{"compound": "Li2ICl", "space_group": "P-4m2, tetragonal", "method": "r2SCAN+rVV10", "average volume per atom [Å³ per atom]": 26}